DFT results

free-standing (101) slab of tetragonal (P42/nmc) HfO2 with 6 cation layers, indexed on a 3.6 × 3.6 × 5.2 Å cell, with 2 H2O taken up on each face, doped with 1 Al for Hf and 1 interstitial H per 45 Å² cell, dopants in the outermost cation layer at the face with the lower vacuum level before doping by PBEsol on r²SCAN+rVV10 geometries (remark: the same calculation in r2SCAN+rVV10 missed its lab check; the doped film is only metastable; the doped film is only metastable with the dopants in the middle) -> dopant site energy relative to the mid-film position (negative = more stable) -1.196 eV per Al
unsupported (001) nanosheet comprising 6 cationic layers of m-ZrO2 (P21/c), unpassivated slab, 2×1 in-plane supercell, 1 Al in place of Zr and 1 H interstitial per 54 Å², dopants in the second cation plane by LDA on r²SCAN+rVV10 geometries (remark: the same calculation in r2SCAN+rVV10 missed its lab check) -> dopant site energy relative to the mid-film position (negative = more stable) -0.740 eV per Al